r2SCAN meta-GGA gives the oxygen interstitial (O_i) in the vicinity of the bixbyite In2O3(001)–amorphous Al2O3 interface (0.0 Å into the amorphous Al2O3 from interface 2, bonded to 1 Al + 1 In + 1 O at charge +2, bonded to 4 In at charge -2) (remark: one site in one model; the glass itself may hold the carrier; not converged with the cell's size; the same calculation in HSE06 missed its lab check) a (+2/0) charge-transition level measured from the valence-band top of bixbyite In2O3 of 0.60 eV.